Calculated properties

compound; symmetry; system; theory; remark; result
rutile SnO2; -; point defect Au_Sn, lowest-energy configuration for each charge state; HSE; "the supercell may bias an open shell's anisotropy; a doubtful electronic state; not checked against measurements"; "transition level above the valence band top at a hydrostatic volume change of -1.5% (+1/0) 1.973 eV; transition level above the valence band top at a hydrostatic volume change of +1.5% (+1/0) 1.857 eV; transition level above the valence band top at -2% biaxial strain in the (001) plane (+1/0) 1.957 eV; transition level above the valence band top at -1% strain under uniaxial stress along [100] (+1/0) 1.920 eV; transition level above the valence band top at +1% strain under uniaxial stress along [100] (+1/0) 1.912 eV"
monoclinic HfO2; P21/c; Si on Hf's site next to Ti on Hf's site, in its lowest form at each charge; HSE; "the supercell may bias an open shell's anisotropy; its two charges lie on unlike sites or axes; not checked against measurements"; "transition level above the valence band top at a hydrostatic volume change of -1.5% (0/-1) 3.754 eV; transition level above the valence band top at a hydrostatic volume change of +1.5% (0/-1) 3.597 eV; transition level above the valence band top at +2% biaxial strain in the (001) plane (0/-1) 3.620 eV; transition level above the valence band top at -1% strain under uniaxial stress along [100] (0/-1) 3.664 eV; transition level above the valence band top at +1% strain under uniaxial stress along [100] (0/-1) 3.681 eV"
4H-SiC; P63mc; B_C–Ga_Si, lowest-energy configuration for each charge state; HSE; "the pair may not be bound; not checked against measurements"; "transition level above the valence band top at a hydrostatic volume change of -1.5% (-1/-2) 1.946 eV; transition level above the valence band top at a hydrostatic volume change of +1.5% (-1/-2) 1.917 eV; transition level above the valence band top at -2% biaxial strain in the (001) plane (-1/-2) 1.962 eV; transition level above the valence band top at +2% biaxial strain in the (001) plane (-1/-2) 1.759 eV; transition level above the valence band top at -1% strain under uniaxial stress along [100] in the most favourable orientation (-1/-2) 1.910 eV; transition level above the valence band top at +1% strain under uniaxial stress along [100] in the most favourable orientation (-1/-2) 1.915 eV"
zinc blende Si0.5Ge0.5; -; point defect Fe_Si, chemically ordered alloy, most stable configuration at every charge state; HSE; "the spin is unsure; not checked against measurements"; "transition level above the valence band top at a hydrostatic volume change of -1.5% (0/-1) 0.199 eV; transition level above the valence band top at a hydrostatic volume change of +1.5% (0/-1) 0.190 eV; transition level above the valence band top at -2% biaxial strain in the (001) plane in the most favourable orientation (0/-1) 0.207 eV; transition level above the valence band top at +2% biaxial strain in the (001) plane in the most favourable orientation (0/-1) 0.131 eV; transition level above the valence band top at -1% strain under uniaxial stress along [110] in the most favourable orientation (0/-1) 0.191 eV; transition level above the valence band top at +1% strain under uniaxial stress along [110] in the most favourable orientation (0/-1) 0.178 eV"
wurtzite GaN; -; Sn_Ga–V_N, lowest-energy configuration for each charge state; HSE; not checked against measurements; "transition level above the valence band top at a hydrostatic volume change of -1.5% (+2/+1) 2.502 eV; transition level above the valence band top at a hydrostatic volume change of +1.5% (+2/+1) 2.571 eV; transition level above the valence band top at +2% biaxial strain in the (001) plane (+2/+1) 2.507 eV; transition level above the valence band top at -1% strain under uniaxial stress along [100] in the most favourable orientation (+2/+1) 2.434 eV; transition level above the valence band top at +1% strain under uniaxial stress along [100] in the most favourable orientation (+2/+1) 2.488 eV"
ZrSiO4; I41/amd; N on O's site next to N on O's site, in its lowest form at each charge; HSE; "the pair may not be bound; its two charges lie on unlike sites or axes; not checked against measurements"; "transition level above the valence band top at a hydrostatic volume change of -1.5% (0/-2) 3.450 eV; transition level above the valence band top at a hydrostatic volume change of +1.5% (0/-2) 3.325 eV; transition level above the valence band top at -2% biaxial strain in the (001) plane (0/-2) 3.527 eV; transition level above the valence band top at +2% biaxial strain in the (001) plane (0/-2) 3.260 eV; transition level above the valence band top at -1% strain under uniaxial stress along [100] in the most favourable orientation (0/-2) 3.431 eV; transition level above the valence band top at +1% strain under uniaxial stress along [100] in the most favourable orientation (0/-2) 3.367 eV"
monoclinic ZrO2; P21/c; Nb on Zr's site next to Si on Zr's site, in its lowest form at each charge; HSE; "the supercell may bias an open shell's anisotropy; its two charges lie on unlike sites or axes; not checked against measurements"; "transition level above the valence band top at a hydrostatic volume change of -1.5% (+1/0) 4.167 eV; transition level above the valence band top at a hydrostatic volume change of +1.5% (+1/0) 4.035 eV; transition level above the valence band top at -2% biaxial strain in the (001) plane (+1/0) 4.176 eV; transition level above the valence band top at +2% biaxial strain in the (001) plane (+1/0) 4.097 eV; transition level above the valence band top at -1% strain under uniaxial stress along [100] (+1/0) 4.152 eV; transition level above the valence band top at +1% strain under uniaxial stress along [100] (+1/0) 4.035 eV"
hafnon (HfSiO4); -; La_Hf–V_O, lowest-energy configuration for each charge state; HSE; "the supercell may bias an open shell's anisotropy; not checked against measurements"; "transition level above the valence band top at a hydrostatic volume change of -1.5% (-1/-2) 6.669 eV; transition level above the valence band top at a hydrostatic volume change of +1.5% (-1/-2) 6.585 eV; transition level above the valence band top at -2% biaxial strain in the (001) plane (-1/-2) 6.567 eV; transition level above the valence band top at +2% biaxial strain in the (001) plane (-1/-2) 6.671 eV; transition level above the valence band top at -1% strain under uniaxial stress along [100] in the most favourable orientation (-1/-2) 6.595 eV; transition level above the valence band top at +1% strain under uniaxial stress along [100] in the most favourable orientation (-1/-2) 6.621 eV"
α-quartz SiO2; P3221; C on O's site next to Ge on Si's site, in its lowest form at each charge; HSE; "the supercell may bias an open shell's anisotropy; not checked against measurements"; "transition level above the valence band top at a hydrostatic volume change of -1.5% (0/-1) 4.713 eV; transition level above the valence band top at a hydrostatic volume change of +1.5% (0/-1) 4.726 eV; transition level above the valence band top at -2% biaxial strain in the (001) plane (0/-1) 4.716 eV; transition level above the valence band top at +2% biaxial strain in the (001) plane (0/-1) 4.708 eV; transition level above the valence band top at -1% strain under uniaxial stress along [100] in the most favourable orientation (0/-1) 4.728 eV; transition level above the valence band top at +1% strain under uniaxial stress along [100] in the most favourable orientation (0/-1) 4.725 eV"